Calculated properties

Within r²SCAN, orthorhombic RaTa2O6 (Cmcm, no. 63) is found to have a ΔH_f of -3.25 eV per atom. cubic Sr4Te3 (Pm-3m, no. 221) was studied in rev-vdW-DF2, where its net magnetization equals 0.00 μB per atom.